First-principles data

the reaction Ni(PF3)4* → Ni(PF3)3* + PF3* on Ni/Si-terminated NiSi(111) precovered with 1.9 PF3 per nm², 1.54 nm² cell
functional: rev-vdW-DF2
Ni-P distance in the transition state (breaking bond): 2.35 Å
magnitude of the transition state's imaginary frequency (rigid slab): 37 cm-1
net Bader charge on the adsorbate in the transition state: -0.31 e
zero-point correction to the forward barrier: -0.04 eV